Computed values

At the HSE06-D3(BJ)//r²SCAN+rVV10 level, the etch step (*N)2(*NH)SiBr + H2O(g) → (*N)2(*NH)Si(OH) + HBr(g) (H2O replacing Br) on β-Si3N4(0001) with 6.0 NH2 and 6.0 NH per nm² (1.50 nm² cell) (remark: not checked against measurements; a better way to the gas may need less) shows an E_des of the gaseous product of 0.50 eV.
According to ωB97M-V//r²SCAN+rVV10 with a CCSD(T) cluster correction, the etch step (*O)SiF3 + Cl2(g) → *OCl + SiClF3(g) (Cl2 breaking the last Si-O back bond; once the site has reacted with 2 HF) on a-SiO₂ with an areal fluorine density of 4.1×10¹⁴ cm⁻² (starting geometry around one Si atom: Si-F bonds of 1.56, 1.57 and 1.57 Å, Si-O bond of 1.60 Å, in a cell of 1.45 nm²) (remark: not checked against measurements; a better way to the gas may need less; one patch of a glass that a learned potential made; one site of one small amorphous model; the surface is metastable, as it has a lower form) has an energy change on desorption of the gaseous product of 0.29 eV.